DFT results

triclinic NiScSe [P-1] was studied in r2SCAN+rVV10 (remark: the magnetic order is undecided), where its magnetic moment equals 0.1 μB/atom. Within r²SCAN, trigonal BaLa3O3 [P3m1] (remark: the magnetic order is undecided) is found to have a magnetic moment of 0.1 μB/atom.